Calculated properties

formula; symmetry; system; method; remark; result
elementary step Mo(NH2)I* → Mo(NH)I* + H* on β-Mo2N(001) (Mo/N termination); -; -; harmonic transition-state theory on rev-vdW-DF2; "this method missed its lab check on barriers; the program warned about an electronic state"; "log10(k_f/s⁻¹) at 200 °C 2.6; log10(k_f/s⁻¹) at 300 °C 4.5; log10(k_f/s⁻¹) at 400 °C 5.8; log10(k_rev/s⁻¹) at 300 °C, per site at unit coverages 1.8"
isolated neutral Sc–Cr atom pair; -; best candidate found for the electronic ground state; scalar-relativistic r2SCAN; -; "energy separation of the two lowest-lying electronic configurations found at an internuclear distance of 1.3 Å 0.38 eV; energy separation of the two lowest-lying electronic configurations found at an internuclear distance of 1.4 Å 0.17 eV; energy separation of the two lowest-lying electronic configurations found at an internuclear distance of 1.5 Å 0.65 eV; energy separation of the two lowest-lying electronic configurations found at an internuclear distance of 1.8 Å 0.75 eV; energy separation of the two lowest-lying electronic configurations found at an internuclear distance of 2 Å 0.49 eV"
gas-phase dissociation NHSiMe3⁺ (rearranged) → SiMe3⁺ + NH; -; parent molecule: trimethylsilylaminyl radical; ωB97M-V//ωB97X-D3(BJ); not checked against measurements; ΔE of dissociation at 0 K 4.47 eV
the gas-phase reaction MoO2Br2 + cyclo[NHSiH2NHSiH2] → MoO2(NHSiH2NHSiH2Br)Br; -; "second reactant: a molecular model of a silazane ring of two Si; surface modeled: silicon nitride"; ωB97M-V//ωB97X-D3(BJ); "not checked against measurements; the new group bends back onto the metal, which a surface may not allow; a structure keeps a stray imaginary mode"; "Δ_rH(298 K) -102.0 kJ/mol; reaction Gibbs energy Δ_rG at 100 °C and 1 bar -38.7 kJ/mol; reaction Gibbs energy Δ_rG at 200 °C and 1 bar -20.7 kJ/mol; reaction Gibbs energy Δ_rG at 300 °C and 1 bar -2.7 kJ/mol; reaction Gibbs energy Δ_rG at 400 °C and 1 bar 15.3 kJ/mol"
the gas-phase dissociation Ru(EtCp)Me(CO)⁻ → Ru(EtCp)Me⁻ + CO; -; -; ωB97M-V//ωB97X-D3(BJ); "not checked against measurements; far from the other functionals; a ground state's spin is unsure"; ΔE of dissociation at 0 K 2.67 eV
second intermediate in the aqueous cleavage of the Si-Si bond of SiH2(OH)-SiH3 (a cluster model of silicon) by HF; -; "3 further explicit waters, etchant at 1 mol/L, associative path; at this point: with the bond broken and a new group on the center"; ωB97M-V/SMD//B3LYP-D4; -; "intrinsic atomic orbital (IAO) charge on the Si center 1.43 e; intrinsic atomic orbital (IAO) charge of the departing silicon -0.18 e; Si-F Wiberg bond order (new bond) 0.58"
5-layer stack of MoS2 in AbA BcB CaC BcB CbC stacking; -; registry given bottom first, anions in caps; LDA; not checked against measurements; "fixed lattice constant (a = a_monolayer) 3.120 Å; potential step ΔV (upper minus lower vacuum) -84.0 mV; out-of-plane polarization P_2D (positive upward) -0.744 pC/m"
monoclinic zirconium dioxide; P2_1/c; vacancy on the O sublattice, charge -1, spin 1/2, on the O site with 4 Zr at a mean 2.21 Å, about C1 symmetry, nucleus: Zr with 6 O at 2.10 to 2.29 Å, with the most spin; PBEsol on HSE06 geometries; "hardly checked against measurements for such a metal; the orbital term is left out, and may be large; the isotropic part lacks core polarization"; Zr-91 spin-dipolar hyperfine constant A_dip (A∥ = A_iso + 2A_dip) -7.67 MHz
low-density a-InGaZnO4 (ρ = 5.53 g/cm³); -; "Ga atom (bonded to 4 O; 3.61 Å from the defect) at an O vacancy (charge +2; the missing O was bonded to 2 In and 2 Zn; nearest metals In at 2.0 Å, Zn at 2.5 Å, In at 2.6 Å, Zn at 3.1 Å and Zn at 3.3 Å)"; HSE06 on r2SCAN geometries; "such values missed their lab check; a learned potential made the glass; includes a lasting rearrangement of the glass; the sign means little, as η is near 1"; ⁷¹Ga NMR quadrupolar coupling parameter C_Q 14.6 MHz
clean Ru(0001); -; "surface Ru atom (bonded to 9 Ru, and to Hf of the adsorbate; level with the adsorbate-free surface's top heavy atom) beside the adsorbed product of the step HfCl4 → HfCl3* + Cl*, surface concentration Γ = 0.99 nm⁻²"; r2SCAN ΔSCF on r2SCAN+rVV10 geometries; "its lab check passed, but had no case like this; the product may have lower forms"; "Ru 3d5/2 binding energy (referenced to the Fermi level, calibrated to one measured line) 279.58 eV; Ru 3d5/2 CLS relative to the substrate component -0.41 eV; Ru 3d5/2 XPS shift due to initial-state effects, measured from the substrate's own peak -0.47 eV; final-state component of the Ru 3d5/2 CLS (referenced to the substrate line) 0.06 eV"
heavily doped InP (F-43m) with 1.56% substitution of P by Si ([Si] = 3.1×10²⁰ cm⁻³); -; periodically repeated neutral impurity, at the pure host's r2SCAN+rVV10 lattice constants, SOC not included; r²SCAN; not checked against measurements; E_VBM − E_F of the pure host at equal hole concentration with a homogeneous compensating background charge 0.112 eV
amorphous SiO2 surface bearing 4.1 OH groups per nm²; -; reaction O-H* + AlMe2(OiPr) → O-AlMe(OiPr)* + CH4 (AlMe2(OiPr) = isopropoxodimethylaluminium), 1.45 nm² supercell; r2SCAN+rVV10; "not checked against measurements; one patch of a glass that a learned potential made; the gaseous product is hardly bound there; the slab has a lower form"; final-state energy with products adsorbed, relative to reactants at infinite separation -2.44 eV
polar orthorhombic (Pca21) HfO2 with Ca on 6.25% of the cation sites and Mo on 6.25% of the cation sites; -; no applied stress, random alloy modelled by one Hf28Ca2Mo2O64 SQS, single-domain, axis convention: 1 the longest axis, 3 parallel to P on the fluorite-referenced branch; LDA; not checked against measurements; "piezoelectric modulus d33 -2.7 pm/V; piezoelectric modulus d31 -2.5 pm/V; piezoelectric modulus d32 -1.8 pm/V; piezoelectric modulus d15 -1.9 pm/V; piezoelectric modulus d24 8.7 pm/V; d33,f (clamped film, along c) -4.19 pm/V"
aminated m-HfO2(001) with 3.8 bridging NH2 and 3.8 bridging OH per nm²; -; etch step *Hf + *OH + HF(g) + H2O(g) → *Hf-F + H2O(g) + H2O(g) (HF turning OH into H2O, with H2O as the proton's relay), 1.06 nm² surface cell; ωB97M-V//r2SCAN+rVV10; "not checked against measurements; a barrierless path may exist; the surface is metastable, as it has a lower form"; "activation barrier relative to the adsorbed state 0.22 eV; energy of the TS referenced to the separated reactants -0.86 eV"
periodic bulk crystal of AlF3; R-3c; etch reaction AlF3(s) + Hacac(g) → AlF2(acac)(g) + HF(g); ωB97M-V//r2SCAN+rVV10; only r2SCAN+rVV10 has a lab check's verdict; overall reaction energy per removed atom 2.04 eV
amorphous In-Ga-Zn oxide (In:Ga:Zn = 5:1:3); -; "Zn atom (bonded to 3 O; to 4 O without the defect; 2.32 Å from the defect) at an O vacancy holding one H (charge +1; as H on metal; the missing O was bonded to 1 Ga and 2 Zn; nearest metals Ga at 1.8 Å, Zn at 2.0 Å, Zn at 2.3 Å, Zn at 2.9 Å and Zn at 3.2 Å)"; LAK on r2SCAN geometries; "such values missed their lab check; a learned potential made the glass"; C_Q(⁶⁷Zn) 47.2 MHz
W48Si12N40 (amorphous); -; melt-and-quench method; r2SCAN on PBEsol geometries; a learned potential made the glass; density of states at the Fermi level 0.37 states/(eV atom)
Ir_6 cluster on the clean GaN(10-10) surface; -; unreacted with the surface; r2SCAN+rVV10; "this method missed its lab check; a larger cell may hold a lower, longer shape; rests on an intact structure that is metastable against reacting with the surface; the flat form isn't level"; energy of the heaped or upright form less the flat-lying form 0.40 eV
S(NH2)2 → H2NS + NH2 (gas phase); -; -; PBE0-D3(BJ)//ωB97X-D3(BJ); not checked against measurements; dissociation energy at 0 K 2.48 eV
BN(C(CH3)(NCH3))(CH3) adsorbed on Ni(111); -; -; rev-vdW-DF2; this method missed its lab check; formation energy (gas-phase reference states: BH3, NH3, CH4, H2) 1.29 eV
magnesium- and vanadium-codoped wurtzite AlN, with 4.17% and 2.08% of cation sites occupied, respectively; -; no applied stress, one quasirandom Al45Mg2VN48 supercell, lowest-energy route found for polarity inversion of 48 f.u., path unconstrained; GGA-PBEsol; not checked against measurements; polarization switching barrier 85.6 meV per formula unit
wurtzite ZnO; P63mc; -; r2SCAN + 3- and 4-phonon and isotope scattering; not checked against measurements; "average phonon scattering rate at 1.5 THz and 300 K 14 ns⁻¹; average phonon scattering rate at 2 THz and 300 K 22 ns⁻¹; average phonon scattering rate at 3 THz and 300 K 72 ns⁻¹; average phonon scattering rate at 4 THz and 300 K 120 ns⁻¹"
CaCu2Si2; I4/mmm; monocrystalline, zero surface specularity, mean over crystallographic orientations; r2SCAN + a Boltzmann size-effect model; "not checked against measurements; its bulk resistivity comes from a calculation that missed its lab check"; "electrical resistivity as a 5 nm thin film at 295 K 20.0 μΩ·cm; electrical resistivity as a 10 nm thin film at 295 K 14.6 μΩ·cm; electrical resistivity as a 20 nm thin film at 295 K 11.6 μΩ·cm; electrical resistivity as a 50 nm thin film at 295 K 9.69 μΩ·cm"
amorphous Si3N4 with 4.3 NH2 and 4.3 NH per nm², carrying the product of Mo(PhEt)2 → Mo(PhEt)* + PhEt; -; H2 adsorbed, 1.16 nm² supercell; r2SCAN+rVV10; "one patch of a glass that a learned potential made; the precursor's own reaction is doubtful; the slab has a lower form"; "minimum distance between hydrogen atoms of the molecule and surface hydrogen atoms 2.22 Å; net molecular charge in the adsorbed state (Bader partitioning) 0.00 e"
near-interfacial V_O in an amorphous SiO2/InGaZnO4 bilayer, both layers amorphous; -; z = 3.1 Å into amorphous InGaZnO4, with z = 0 at interface 2; TASK; "one site in one model; shallow levels aren't counted; a lower structure may be missing"; "lowest-formation-energy charge state with the Fermi level at the valence band edge of amorphous InGaZnO4 2 e; stable charge q with the Fermi energy at the amorphous InGaZnO4 conduction-band edge 0.00 e"
alpha-aluminum oxide; -; N interstitial, q = -3, n_def = 1 × 10²⁰ cm⁻³, no scattering by free carriers; HSE06 (partly with r2SCAN force constants) + T-matrix and Boltzmann transport; "the same calculation in r2SCAN missed its lab check on dopants that give free carriers; the defect's scattering is probably a little low"; "⟨τ_ph-def⁻¹⟩ at 2 THz (IFC perturbation only) 1.1 ns⁻¹; ⟨τ_ph-def⁻¹⟩ at 3 THz (IFC perturbation only) 6.8 ns⁻¹; ⟨τ_ph-def⁻¹⟩ at 4 THz (IFC perturbation only) 39 ns⁻¹; ⟨τ_ph-def⁻¹⟩ at 6 THz (IFC perturbation only) 300 ns⁻¹; ⟨τ_ph-def⁻¹⟩ at 8 THz (IFC perturbation only) 230 ns⁻¹; ⟨τ_ph-def⁻¹⟩ at 12 THz (IFC perturbation only) 270 ns⁻¹"
clean NiAl(110); -; "Zn atom (in CH3Zn; bonded to C, and to 2 Ni and Al of the surface) of reacted ZnMe2 (split into CH3Zn (on Al and Ni) and CH3 (on Al and Ni)), surface concentration Γ = 1.08 nm⁻²"; r2SCAN on r2SCAN+rVV10 geometries; other products may be lower; "net Bader charge of the zinc atom in the ground state 0.40 e; net Bader charge of the core-ionized zinc atom, core-hole charge included 0.59 e; increase in the adsorbate's Bader electron population with the core hole (an overestimate of the charge transfer) 0.84"
initially clean (100) surface of MgO after 0.7 O per nm² have each been replaced by 2 F; -; removal of one surface atom as MgF2(g), 1.41 nm² surface cell; r2SCAN+rVV10; "not checked against measurements; an upper bound"; energy of removal at the most favourable site found, using surface ligands where any are needed 6.91 eV
Ni diffusion along the symmetrical [1-10] tilt boundary (Σ = 3, (111) boundary plane) in body-centred cubic W; -; -; RPBE; the same calculation in r2SCAN missed its lab check; "activation energy for migration of the Ni interstitial or interstitialcy along [1-10] 2.40 eV; activation energy for migration of the Ni interstitial or interstitialcy along [11-2] 2.40 eV"
Nb; Im-3m; free-standing 0.79 nm diameter [100] nanowire, 9 atoms per repeat; PBEsol on rescaled r2SCAN geometries; functionals differ widely on its moments; density of states at the Fermi level 2.47 states/(eV atom)
CH3NC adsorbed on the Al-terminated RuAl(100) surface; -; -; r2SCAN+rVV10//rev-vdW-DF2; the same calculation in rev-vdW-DF2 missed its lab check; ΔE_f (vs. CH4(g), NH3(g), H2(g)) 3.30 eV
hexafluorobutadiene adsorbed on Si(110), with one H on each top Si atom; -; 0.80 intact molecules per nm²; r2SCAN+rVV10; -; d_min(C_ads···H_surf), nonbonded 2.75 Å